formula & space group & functional & result \\
\hline
CrB-type YSi & - & DFT-PBEsol & spin polarisation of the current, negative for the minority spin 0.0 % \\
KAg$_5$Se & P$\bar{3}$, no. 147 & r²SCAN+rVV10 & spin polarisation of the current, negative for the minority spin 0.0 %; root-mean-square Fermi velocity 9.37 10⁵ m/s; lowest plasma frequency of any direction 3.14 eV; resistivity times mean free path 26.2 10⁻¹⁶ Ω m²; resistivity times mean free path, along the best axis 21.7 10⁻¹⁶ Ω m²; resistivity times mean free path, along the worst axis 44.5 10⁻¹⁶ Ω m² \\
Y5Pt3 & P63/mcm & DFT-r2SCAN & spin polarisation of the current, negative for the minority spin 0.0 %; lowest plasma frequency of any direction 2.04 eV; highest plasma frequency of any direction 3.15 eV; resistivity times mean free path 20.9 10⁻¹⁶ Ω m²; resistivity times mean free path, along the best axis 13.1 10⁻¹⁶ Ω m²; resistivity times mean free path, along the worst axis 29.6 10⁻¹⁶ Ω m² \\
Tl2Ni3IrTe6 & P-3m1 & r²SCAN+rVV10 & spin polarisation of the current, negative for the minority spin 0.0 %; root-mean-square Fermi velocity 4.88 10⁵ m/s; lowest plasma frequency of any direction 2.22 eV; resistivity times mean free path 38.9 10⁻¹⁶ Ω m²; resistivity times mean free path, along the best axis 35.2 10⁻¹⁶ Ω m²; resistivity times mean free path, along the worst axis 49.0 10⁻¹⁶ Ω m² \\
Ta$_6$NbAl & Pm$\bar{3}$, no. 200 & DFT-r2SCAN & spin polarisation of the current, negative for the minority spin 0.0 %; lowest plasma frequency of any direction 3.02 eV; highest plasma frequency of any direction 3.02 eV; resistivity times mean free path 16.9 10⁻¹⁶ Ω m²; resistivity times mean free path, along the best axis 16.9 10⁻¹⁶ Ω m²; resistivity times mean free path, along the worst axis 16.9 10⁻¹⁶ Ω m² \\
K$_3$Pd$_2$AuH$_7$ & P4/mmm, no. 123 & r²SCAN+rVV10 & spin polarisation of the current, negative for the minority spin 0.0 %; root-mean-square Fermi velocity 8.13 10⁵ m/s; lowest plasma frequency of any direction 4.67 eV; resistivity times mean free path 19.5 10⁻¹⁶ Ω m²; resistivity times mean free path, along the best axis 18.7 10⁻¹⁶ Ω m²; resistivity times mean free path, along the worst axis 21.2 10⁻¹⁶ Ω m² \\
UTc$_2$ & R$\bar{3}$m, no. 166 & DFT-r2SCAN & spin polarisation of the current, negative for the minority spin -21 %; lowest plasma frequency of any direction 3.33 eV; highest plasma frequency of any direction 4.03 eV; resistivity times mean free path 10.8 10⁻¹⁶ Ω m²; resistivity times mean free path, along the best axis 9.2 10⁻¹⁶ Ω m²; resistivity times mean free path, along the worst axis 11.8 10⁻¹⁶ Ω m² \\
La$_2$Cu$_2$I & P$\bar{6}$m2, no. 187 & r²SCAN+rVV10 & spin polarisation of the current, negative for the minority spin 0.0 % \\
LaPtCd & P$\bar{6}$2m, no. 189 & DFT-r2SCAN & spin polarisation of the current, negative for the minority spin 0.0 %; lowest plasma frequency of any direction 3.07 eV; highest plasma frequency of any direction 4.20 eV; resistivity times mean free path 16.5 10⁻¹⁶ Ω m²; resistivity times mean free path, along the best axis 11.5 10⁻¹⁶ Ω m²; resistivity times mean free path, along the worst axis 21.2 10⁻¹⁶ Ω m² \\
YIrGe2 & Immm & DFT-r2SCAN & spin polarisation of the current, negative for the minority spin 0.0 %; lowest plasma frequency of any direction 2.30 eV; highest plasma frequency of any direction 4.53 eV; resistivity times mean free path 26.1 10⁻¹⁶ Ω m²; resistivity times mean free path, along the best axis 13.4 10⁻¹⁶ Ω m²; resistivity times mean free path, along the worst axis 52.6 10⁻¹⁶ Ω m² \\
Hf3Mo3GeAs2 & P-62m & DFT-r2SCAN & spin polarisation of the current, negative for the minority spin 0.0 %; lowest plasma frequency of any direction 1.75 eV; highest plasma frequency of any direction 3.30 eV; resistivity times mean free path 23.2 10⁻¹⁶ Ω m²; resistivity times mean free path, along the best axis 12.3 10⁻¹⁶ Ω m²; resistivity times mean free path, along the worst axis 41.6 10⁻¹⁶ Ω m² \\
Zr3AsSe3 & Cm & DFT-r2SCAN & spin polarisation of the current, negative for the minority spin 0.0 %; lowest plasma frequency of any direction 2.11 eV; highest plasma frequency of any direction 2.93 eV; resistivity times mean free path 28.4 10⁻¹⁶ Ω m²; resistivity times mean free path, along the best axis 24.2 10⁻¹⁶ Ω m²; resistivity times mean free path, along the worst axis 42.8 10⁻¹⁶ Ω m² \\
NaAu5Cd4 & P4/mmm & r²SCAN+rVV10 & spin polarisation of the current, negative for the minority spin 0.0 %; difference between the highest and the lowest plasma frequency 2.66 eV \\
Nb$_2$Al & I4/mmm, no. 139 & DFT-r2SCAN & spin polarisation of the current, negative for the minority spin -10 %; lowest plasma frequency of any direction 3.63 eV; highest plasma frequency of any direction 4.46 eV; resistivity times mean free path 14.5 10⁻¹⁶ Ω m²; product of resistivity and mean free path along the best axis 11.4 10⁻¹⁶ Ω m²; resistivity times mean free path, along the worst axis 16.7 10⁻¹⁶ Ω m² \\
ThAl & Cmcm, no. 63 & r²SCAN+rVV10 & spin polarisation of the current, negative for the minority spin -3 %; root-mean-square Fermi velocity 3.98 10⁵ m/s; lowest plasma frequency of any direction 2.93 eV; resistivity times mean free path 15.8 10⁻¹⁶ Ω m²; resistivity times mean free path, along the best axis 9.9 10⁻¹⁶ Ω m²; resistivity times mean free path, along the worst axis 23.6 10⁻¹⁶ Ω m² \\
Ca$_2$ZnN & Cmcm, no. 63 & r²SCAN+rVV10 & spin polarisation of the current, negative for the minority spin 0.0 %; root-mean-square Fermi velocity 4.51 10⁵ m/s; lowest plasma frequency of any direction 0.61 eV; resistivity times mean free path 26.7 10⁻¹⁶ Ω m²; resistivity times mean free path, along the best axis 17.8 10⁻¹⁶ Ω m²; resistivity times mean free path, along the worst axis 375.9 10⁻¹⁶ Ω m² \\